| Crystal | Space group | System | Method | Remark | Formation enthalpy [eV] |
|---|---|---|---|---|---|
| TiAu9 | C2/m | neutral Ti-on-Au antisite (site 2 of 5), 30-atom cell, Au-rich | OFR2 | doubtful: it includes the strain energy of another functional's geometry | 0.03 |